| crystal | case | theory | remark | zinc-67 quadrupolar coupling C_Q [MHz] |
|---|---|---|---|---|
| amorphous InGaZnO4 quenched at 270 K/ps | Zn atom (bonded to 5 O at 2.02 to 2.21 Å), quenched, defect-free, sample ID 3 | r2SCAN with semicore states | such values missed their lab check; a learned potential made the glass | 19.5 |
| amorphous multicomponent oxide with In, Ga and Zn cations in a mole ratio of 2:1:2 | Zn atom (bonded to 3 O; to 4 O without the defect; 1.76 Å from the defect) at an O vacancy (charge +2; the missing O was bonded to 1 In and 3 Zn; nearest metals Zn at 1.8 Å, Zn at 2.7 Å, In at 3.1 Å, Zn at 3.5 Å and Ga at 3.6 Å) | LAK on r2SCAN geometries | such values missed their lab check; a learned potential made the glass; includes a lasting rearrangement of the glass | 32.2 |
| amorphous multicomponent oxide with In, Ga and Zn cations in a mole ratio of 1:3:6 | Zn atom (bonded to 4 O; 3.42 Å from the defect) at an O vacancy holding one H (charge -1; as H on metal; the missing O was bonded to 2 Ga and 2 Zn; nearest metals Ga at 1.3 Å, Zn at 1.8 Å, Zn at 2.0 Å, Zn at 3.1 Å and Ga at 3.6 Å) | LAK on r2SCAN geometries | such values missed their lab check; a learned potential made the glass; metals trap two of the electrons, and in HSE06 such forms are almost never as stable as charge +1; includes a lasting rearrangement of the glass | 26.3 |